bare monoclinic HfO2(-111), C atom (bonded to H, 2 C and Pt; one of 4 alike) of intact adsorbed Pt(MeCp)Me3, coverage 0.76 per nm² / r2SCAN ΔSCF on r2SCAN+rVV10 geometries (remark: not checked against measurements) / core-level C 1s binding-energy shift (relative to C bonded to H, 2 C and Pt in gaseous Pt(MeCp)Me3, a mean over 4 such atoms): -0.02 eV / initial-state part of the C 1s shift (relative to C bonded to H, 2 C and Pt in gaseous Pt(MeCp)Me3, a mean over 4 such atoms): 0.84 eV / final-state (screening) part of the C 1s shift (relative to C bonded to H, 2 C and Pt in gaseous Pt(MeCp)Me3, a mean over 4 such atoms): -0.86 eV